DFT results

Fe3B4 (Immm), S substituting for B (9-fold site), 1 in 20; r2SCAN meta-GGA; substitution energy 3.14 eV